compound & space group & theory & ΔH_mix relative to LiBiS (P21/m) and LiBiSe (P21/m) [meV atom⁻¹] \\
\hline
Li4Bi4Se3S & Cm, no. 8 & SOGGA & -2.190 \\